Calculated properties

Co2PtNi3 (Amm2) by optPBE-vdW → net magnetic moment μ 0.95 μB/atom
copper mercury iodide (P-42m), Ga substituting for Hg (GaHg), 1 out of 4 by r2SCAN → lattice parameter along the a axis 6.095 angstrom, unit-cell parameter c 6.329 angstrom, average nearest-neighbor distance at the 4-coordinate dopant site 2.822 angstrom, volumetric strain based on volume per atom -0.096 %
Zr2AgIn (P4/mmm), Pd substituting for Ag (PdAg), 1 out of 8 by r2SCAN → energy of substitution -1.12 eV
Zr2TiC3 (I4/mmm), neutral H interstitial, 30-atom cell by HSE06 → electronic density of states near the Fermi level (within about 0.4 eV) 0.119 states/eV per atom
InAl4P3Sb2 (R3m), Cd substituting for In, 1 in 4 by r2SCAN → lattice parameter along the a axis 4.108 angstrom, unit-cell parameter c 51.00 angstrom, average nearest-neighbor distance at the 4-coordinate dopant site 2.591 angstrom, volumetric strain based on volume per atom -0.351 %
K2IrO4 (C2/m) by OFR2 → electronic density of states near the Fermi level (within about 0.4 eV) 0.434 states/eV per atom, spin polarisation in the vicinity of the Fermi level 61.73 %
Fr5Br4I (Immm), (100) surface plane, film thickness 7.9 Å by HSE06 → calculated smallest valence-to-conduction band gap at the same k-point 4.058 eV
magnesium sulfate (I41/amd) by r²SCAN+rVV10 → formation energy per atom -2.13 eV atom⁻¹; vs experiment: MgSO4 (orthorhombic): formation enthalpy = -1284.9 kJ/mol, or -2.2195 eV/atom (298 K)
Fr2PoCl4Br2 (I4/mmm), (101) surface plane, film thickness 12.4 Å by MS1 → electron affinity χ 3.10 eV
Rb2ZnGe (Cmcm) by PBEsol → compression modulus 16 GPa
ZrCo3B2 (R-3m), vanadium substituting for Zr (site 1 of 2), 1 out of 6 by PBEsol → energy of substitution 1.08 eV
Ca2SeTe (P4/mmm), neutral Ca monovacancy (VCa) (next to 2 Se and 4 Te), 32-atom supercell by PBEsol → calculated largest eigenvalue gap in the neighborhood of the Fermi level 1.651 eV, calculated HOMO-LUMO energy gap ΔEHL 0.000 eV
In3AlGa2As3Sb3 (P31m) by GW (G0W0@HSE06) → calculated electronic band gap 0.60 eV
LiSr4Ta2NbO12 (I4/mmm) by PBEsol → atomic volume 12.8 Å^3/atom
CdHg3S4 (P-43m) by PBEsol → calculated electronic band gap 0.00 eV
CaPd4In2 (P42/mnm), (100) surface plane, film thickness 7.8 Å by r²SCAN+rVV10 → work function Φ 3.92 eV